First-principles data

compound; system; functional; remark; result
(101) face of alpha-cristobalite (SiO₂) bearing 4.9 silicon-bonded CH₃ groups per square nanometer; "surface Si atom (bonded to 3 O, and to C of the adsorbate; 2.2 Å below the adsorbate-free surface's top heavy atom) beside reacted hexafluorobutadiene (turned into C5H3F6 (with CH3 from the slab, on Si)), coverage 0.61 per nm²"; r²SCAN ΔSCF on r²SCAN+rVV10 geometries; "its lab check passed, but had no case like this; other products may be lower"; "Si 2p3/2 core ionization energy (relative to the vacuum level of the surface with no adsorbate, calibrated using one experimental peak) 107.42 eV; Si 2p3/2 chemical shift referenced to the substrate's own Si 2p3/2 line -0.05 eV; initial-state contribution to the Si 2p3/2 core-level shift relative to the substrate peak 0.19 eV; final-state component of the Si 2p3/2 CLS (referenced to the substrate line) -0.24 eV"
clean Si-Co-Si trilayer-terminated CoSi₂(111); "surface Si atom (bonded to 3 Co and 2 Si, and to O of the adsorbate; 0.1 Å above the adsorbate-free surface's top heavy atom) beside intact adsorbed hexafluoroacetylacetone (enol), coverage 0.91 per nm²"; PBEsol ΔSCF on r²SCAN+rVV10 geometries; its lab check passed, but had no case like this; "BE(Si 2p3/2) relative to the Fermi edge with single-line experimental calibration 99.92 eV; Si 2p3/2 chemical shift referenced to the substrate's own Si 2p3/2 line 0.34 eV"
Si0.5Ge0.5(100)-(2×1), with one H on each dimer atom; "surface Si atom (bonded to H, Si and Ge, and to N of the adsorbate; level with the adsorbate-free surface's top heavy atom) beside reacted Sn(NMe2)4 (split into C6H18N3Sn (on Ge) and C2H6N (on Si)), coverage 0.82 per nm²"; PBEsol ΔSCF on r²SCAN+rVV10 geometries; "its lab check passed, but had no case like this; one random arrangement of the alloy; other products may be lower"; "Si 2p3/2 core ionization energy (relative to the vacuum level of the surface with no adsorbate, calibrated using one experimental peak) 104.48 eV; Si 2p3/2 chemical shift referenced to the substrate's own Si 2p3/2 line 0.40 eV"
clean NiSi(010) (Pnma setting, b the shortest axis); "surface Si atom (bonded to 4 Ni and Si, and to C of the adsorbate; 0.1 Å above the adsorbate-free surface's top heavy atom) beside intact adsorbed CO2, coverage 0.89 per nm²"; PBEsol ΔSCF on r²SCAN+rVV10 geometries; "its lab check passed, but had no case like this; the thin slab distorts; the surface is metastable, as it has a lower form"; "BE(Si 2p3/2) relative to the Fermi edge with single-line experimental calibration 99.41 eV; Si 2p3/2 chemical shift referenced to the substrate's own Si 2p3/2 line -0.35 eV"
pristine p(2×2)-reconstructed Si(100) with buckled dimers; "surface Si atom (bonded to 2 Si, and to O of the adsorbate; 0.5 Å below the adsorbate-free surface's top heavy atom) beside reacted N2O (split into N2 (with no bond to the surface) and O (on Si)), coverage 0.85 per nm²"; HSE06 ΔSCF on r²SCAN+rVV10 geometries; "other products may be lower; less sure, as electrons probably drifted into a level that the hole pulls down"; "Si 2p3/2 core ionization energy (relative to the vacuum level of the surface with no adsorbate, calibrated using one experimental peak) 105.57 eV; Si 2p3/2 chemical shift referenced to the substrate's own Si 2p3/2 line 1.28 eV"
bare AlN(10-10); "Si atom (in Cl3Si; bonded to 3 Cl, and to N of the surface) of reacted SiCl4 (split into Cl3Si (on Al and N) and Cl (on Al)), coverage 1.08 per nm²"; HSE06 ΔSCF on r²SCAN+rVV10 geometries; "its lab check passed, but had no case like this; other products may be lower"; Si 2p3/2 core ionization energy (relative to the vacuum level of the surface with no adsorbate, calibrated using one experimental peak) 108.37 eV
bare TiSi₂ (001) substrate (C54 phase); "surface Si atom (bonded to H, Si and 4 Ti; level with the adsorbate-free surface's top heavy atom) beside reacted H2S (split into SH (on Si and Ti) and H (on Si and Ti)), coverage 0.64 per nm²"; PBEsol ΔSCF on r²SCAN+rVV10 geometries; "its lab check passed, but had no case like this; the thin slab distorts; the surface is metastable, as it has a lower form; other products may be lower"; "BE(Si 2p3/2) relative to the Fermi edge with single-line experimental calibration 99.65 eV; Si 2p3/2 chemical shift referenced to the substrate's own Si 2p3/2 line 0.50 eV"
gaseous tetrakis(dimethylamino)silane (Si(NMe2)4); Si atom (bonded to 4 N), isolated molecule; r²SCAN ΔSCF on r²SCAN+rVV10 geometries; -; "Si 2p3/2 CEBE (vs. vacuum, calibrated to one measured line) 106.11 eV; Si 2p3/2 core-level shift with respect to Si bound to 4 H atoms in gaseous SiH₄ -0.99 eV; initial-state contribution to the silicon 2p3/2 chemical shift from silicon with 4 bonded hydrogen neighbours in SiH₄ vapour -0.27 eV; final-state effect on the Si 2p3/2 core-electron binding energy shift from Si bonded to 4 H in gaseous SiH₄ -0.72 eV"
bare Cu(111); Si atom (bonded to 2 H, and to 3 Cu of the surface) of intact adsorbed Si3H8, coverage 1.14 per nm²; RPBE ΔSCF on r²SCAN+rVV10 geometries; "its lab check passed, but had no case like this; partly dissociated, with a bond stretched by over 18%"; BE(Si 2p3/2) relative to the Fermi edge with single-line experimental calibration 99.74 eV
(0001) face of beta-Si₃N₄ bearing 6.0 NH₂ and 6.0 NH species per square nanometre; "surface Si atom (bonded to 3 N, and to O of the adsorbate; 1.5 Å below the adsorbate-free surface's top heavy atom) beside reacted W(CO)6 (turned into C6H2NO6W (with NH2 from the slab, on Si)), coverage 0.67 per nm²"; r²SCAN ΔSCF on r²SCAN+rVV10 geometries; "its lab check passed, but had no case like this; other products may be lower"; "Si 2p3/2 core ionization energy (relative to the vacuum level of the surface with no adsorbate, calibrated using one experimental peak) 105.35 eV; Si 2p3/2 chemical shift referenced to the substrate's own Si 2p3/2 line 0.68 eV; initial-state contribution to the Si 2p3/2 core-level shift relative to the substrate peak 0.58 eV; final-state component of the Si 2p3/2 CLS (referenced to the substrate line) 0.10 eV"
Ru(0001) with a quarter monolayer of atomic oxygen adsorbed at hcp hollows in a (2×2) arrangement; Si atom (bonded to 3 H and N, and to Ru of the surface) of intact adsorbed SiH3(NiPr2), coverage 0.99 per nm²; PBEsol ΔSCF on r²SCAN+rVV10 geometries; "its lab check passed, but had no case like this; at best metastable, as a reacted form is lower"; BE(Si 2p3/2) relative to the Fermi edge with single-line experimental calibration 100.47 eV
clean (111) surface of rhodium; "Si atom (in Cl2Si; bonded to 2 Cl, and to 3 Rh of the surface; one of 2 alike) of reacted Si2Cl6 (split into 2 × Cl2Si (on Rh) and 2 × Cl (on Rh)), coverage 1.01 per nm²"; RPBE ΔSCF on r²SCAN+rVV10 geometries; "its lab check passed, but had no case like this; other products may be lower"; BE(Si 2p3/2) relative to the Fermi edge with single-line experimental calibration 100.52 eV
bare α-Al2O3(0001); Si atom (bonded to H and 3 C) of intact adsorbed SiHMe3, coverage 0.73 per nm²; HSE06 ΔSCF on r²SCAN+rVV10 geometries; "its lab check passed, but had no case like this; at best metastable, as a reacted form is lower"; Si 2p3/2 core ionization energy (relative to the vacuum level of the surface with no adsorbate, calibrated using one experimental peak) 106.38 eV
(0001) face of wurtzite-structure ZnO after hydroxylation, carrying 5.6 OH bridges per nm²; "Si atom (in C3H9Si; bonded to 3 C, and to O of the surface) of the adsorbed product of the step O-H* + SiMe3(NMe2) → O-SiMe3* + HNMe2, coverage 0.92 per nm²"; r²SCAN ΔSCF on r²SCAN+rVV10 geometries; "its lab check passed, but had no case like this; the slab has an unscreened polarization field; the slab's own field lowers the top's lines by roughly 0.2 eV against the substrate's; the product may have lower forms"; Si 2p3/2 core ionization energy (relative to the vacuum level of the surface with no adsorbate, calibrated using one experimental peak) 104.18 eV
Ir(111)-(2×2) with 0.25 ML of O in fcc sites; "Si atom (in H4NSi3; bonded to H and N, and to O and Ir of the surface) of reacted trisilylamine (split into H4NSi3 (on Ir and O) and 5 × H (on Ir)), coverage 0.98 per nm²"; r²SCAN ΔSCF on r²SCAN+rVV10 geometries; "its lab check passed, but had no case like this; other products may be lower"; BE(Si 2p3/2) relative to the Fermi edge with single-line experimental calibration 100.37 eV
clean (0001) surface of cobalt; "Si atom (in ClSi; bonded to Cl, and to 3 Co of the surface) of reacted Si2Cl6 (split into Cl3Si2 (on Co) and 3 × Cl (on Co)), coverage 1.19 per nm²"; r²SCAN ΔSCF on r²SCAN+rVV10 geometries; "its lab check passed, but had no case like this; other products may be lower"; BE(Si 2p3/2) relative to the Fermi edge with single-line experimental calibration 99.87 eV
bare TiN(100); Si atom (bonded to N and 3 C) of intact adsorbed SiMe3(NMe2), coverage 0.86 per nm²; RPBE ΔSCF on r²SCAN+rVV10 geometries; "its lab check passed, but had no case like this; the hole is probably overscreened in this small cell"; BE(Si 2p3/2) relative to the Fermi edge with single-line experimental calibration 102.40 eV